Computed values

anatase hafnia / DFT-PBE / E_form -3.62 eV atom⁻¹; vs measured: HfO2 (phase not stated): formation enthalpy = -271.5 kcal/mol (298 K)